DFT results

We ran GGA-PBEsol on BaAlGaO4 (space group Cc) and found that its CBM effective mass is 0.40 m₀.
When Ga2IClBr4 (space group P1) is calculated with rVV10, the CBM effective mass is 0.87 m₀.
When BeCd2Zn2Se5 (space group Imm2) is calculated with SCAN+rVV10, the CBM effective mass is 0.13 m₀.
When LiIrO2 (space group R-3m) is calculated with r2SCAN+D3(BJ), the CBM effective mass is 1.05 m₀.
When CaIn2SnO6 (space group R3) is calculated with r2SCAN+D3(BJ), the CBM effective mass is 0.26 m₀.
We ran HSE on Fr2K3I2Br3 (space group C2/m) and found that its CBM effective mass is 0.36 m₀.
When barium metaniobate (space group C2/m) is calculated with LDA, the CBM effective mass is 0.99 m₀.
When HgCd4S2Se3 (space group R3m) is calculated with r²SCAN, the CBM effective mass is 0.08 m₀.
When CdSnCl6 (space group R-3) is calculated with HSE, the CBM effective mass is 0.50 m₀.
We ran GLLB-SC on Sn2GeSTe2 (space group P3m1) and found that its CBM effective mass is 0.28 m₀.
When Ag2GaAlSe4 (space group I-42m) is calculated with rMS-RPBEl, the CBM effective mass is 0.10 m₀.
We ran r2SCAN+D3(BJ) on HgZn3TeS3 (space group Cm) and found that its CBM effective mass is 0.14 m₀.
When Ca2SiSe5 (space group Cm) is calculated with GGA-PBEsol (remark: doubtful: the gap is so narrow that the bands may be inverted), the CBM effective mass is 0.24 m₀.
We ran r²SCAN on Pb6S5Te (space group C2/m) (remark: doubtful) and found that its CBM effective mass is 0.17 m₀.
When PbMgS2 (space group C2/m) is calculated with rVV10 (remark: doubtful: it relaxed to a cell whose proportions differ from the given one's by over 8%), the CBM effective mass is 0.32 m₀.
We ran r2SCAN+rVV10 on Sr4Br3ClI4 (space group P1) (remark: doubtful) and found that its CBM effective mass is 0.73 m₀.
When Au2ZnGeSe4 (space group I-4) is calculated with HSE (remark: doubtful: the gap is so narrow that the bands may be inverted), the CBM effective mass is 0.03 m₀.
When SnZn4S5 (space group Imm2) is calculated with GGA-PBEsol, the CBM effective mass is 0.68 m₀.
When Cs2Hg3Zr2S8 (space group P-1) is calculated with HSE12s, the CBM effective mass is 0.57 m₀.
We ran GGA-PBEsol on LiNbRhIn (space group F-43m) and found that its CBM effective mass is 0.31 m₀.
When LiLu2AuO2Te2 (space group P-4m2) is calculated with GGA-PBEsol, the CBM effective mass is 0.74 m₀.
When CsScS2O8 (space group P-3m1) is calculated with GGA-PBEsol (remark: doubtful), the CBM effective mass is 1.18 m₀.
We ran HSE on PbMg4S3Se2 (space group C2/m) (remark: doubtful) and found that its CBM effective mass is 0.45 m₀.
When BaZnH2O2At2 (space group Cm) is calculated with LDA, the CBM effective mass is 0.25 m₀.